Within LDA (VWN), the (100) surface of Ni3Sb (Pmmn) (8.6 Å film) is found to have an electronic density of states near the Fermi level (within about 0.2 eV) of 0.985 states/eV per atom.